Calculated properties

TlAcI [P-3m1]
functional: r2SCAN shifted to the HSE06 gap + SOC
refractive index at long wavelengths: 3.61
electronic permittivity: 13.0
refractive index at 589 nm: 3.53
birefringence at long wavelengths: 0.697
birefringence at 589 nm: 0.195
onset of direct absorption at 1 per μm: 0.73 eV

HgVSbCl₆ [P312]
functional: r2SCAN+U+rVV10 shifted to the HSE06 gap
refractive index at long wavelengths: 2.05
electronic permittivity: 4.21
refractive index at 589 nm: 1.82
birefringence at long wavelengths: 0.099
birefringence at 589 nm: 0.013
onset of direct absorption at 1 per μm: 1.47 eV

PbCrTeO₆ [C2]
functional: r2SCAN shifted to the HSE06 gap
refractive index at long wavelengths: 2.26
electronic permittivity: 5.12
refractive index at 589 nm: 2.14
birefringence at long wavelengths: 0.205
birefringence at 589 nm: 0.614
onset of direct absorption at 1 per μm: 1.88 eV

Rb₃KAu₂H₆ [P-3m1]
functional: r2SCAN shifted to the HSE06 gap
refractive index at long wavelengths: 1.83
electronic permittivity: 3.36
refractive index at 589 nm: 1.92
birefringence at long wavelengths: 0.117
birefringence at 589 nm: 0.145
Abbe number: 11

Rb₃NaIr₂O₈ [C2/m]
functional: r2SCAN shifted to the HSE06 gap
refractive index at long wavelengths: 1.98
electronic permittivity: 3.90
refractive index at 589 nm: 2.18
birefringence at long wavelengths: 0.236
birefringence at 589 nm: 0.698
onset of direct absorption at 1 per μm: 1.91 eV

C₂₂H₈F₁₄N₂O₄ [P-1]
functional: r2SCAN+rVV10 shifted to the HSE06 gap
refractive index at long wavelengths: 1.76
electronic permittivity: 3.11
refractive index at 589 nm: 1.87
birefringence at long wavelengths: 0.428
birefringence at 589 nm: 0.617
Abbe number: 5.8

Cu₂FeF₉ [P-3m1]
functional: r2SCAN+U shifted to the HSE06 gap
refractive index at long wavelengths: 1.93
electronic permittivity: 3.72
refractive index at 589 nm: 2.11
birefringence at long wavelengths: 0.023
birefringence at 589 nm: 0.045
Abbe number: 5.7

NbVO₄ [P2/c]
functional: r2SCAN+U shifted to the HSE06 gap
refractive index at long wavelengths: 2.32
electronic permittivity: 5.36
refractive index at 589 nm: 2.42
birefringence at long wavelengths: 0.127
birefringence at 589 nm: 0.164
Abbe number: 15

LaPS₄ [P2₁/m]
functional: r2SCAN+rVV10 shifted to the HSE06 gap
refractive index at long wavelengths: 2.38
electronic permittivity: 5.67
refractive index at 589 nm: 2.51
birefringence at long wavelengths: 0.196
birefringence at 589 nm: 0.231
onset of direct absorption at 1 per μm: 3.11 eV

CdH₂Se₂O₈ [P2₁/c]
functional: r2SCAN shifted to the HSE06 gap
refractive index at long wavelengths: 1.67
electronic permittivity: 2.80
refractive index at 589 nm: 1.69
birefringence at long wavelengths: 0.037
birefringence at 589 nm: 0.038
Abbe number: 47

Mo₂O₃ [R-3c]
functional: r2SCAN+U shifted to the HSE06 gap
refractive index at long wavelengths: 2.50
electronic permittivity: 6.27
refractive index at 589 nm: 2.68
birefringence at long wavelengths: 0.044
birefringence at 589 nm: 0.051
Abbe number: 8.9

C₁₀H₉NO₄ [P-1]
functional: r2SCAN+rVV10 shifted to the HSE06 gap
refractive index at long wavelengths: 1.88
electronic permittivity: 3.52
refractive index at 589 nm: 2.00
birefringence at long wavelengths: 0.625
birefringence at 589 nm: 0.842
onset of direct absorption at 1 per μm: 3.23 eV

Nd₃N₂SeBr [Pnma]
functional: r2SCAN+rVV10 shifted to the HSE06 gap
refractive index at long wavelengths: 2.47
electronic permittivity: 6.11
refractive index at 589 nm: 2.66
birefringence at long wavelengths: 0.048
birefringence at 589 nm: 0.060
onset of direct absorption at 1 per μm: 1.85 eV

BaMn₂Sb₂ [I4/mmm]
functional: r2SCAN+rVV10 shifted to the HSE06 gap
refractive index at long wavelengths: 3.57
electronic permittivity: 12.8
refractive index at 589 nm: 4.13
birefringence at long wavelengths: 0.174
birefringence at 589 nm: 0.891
onset of direct absorption at 1 per μm: 1.09 eV

Na₂HAt [P4/nmm]
functional: r2SCAN shifted to the HSE06 gap
refractive index at long wavelengths: 1.90
electronic permittivity: 3.61
refractive index at 589 nm: 1.97
birefringence at long wavelengths: 0.004
birefringence at 589 nm: 0.008
Abbe number: 17

CsTlIn₂Br₈ [I-4]
functional: r2SCAN+rVV10 shifted to the HSE06 gap
refractive index at long wavelengths: 1.86
electronic permittivity: 3.45
refractive index at 589 nm: 1.91
birefringence at long wavelengths: 0.007
birefringence at 589 nm: 0.007
Abbe number: 21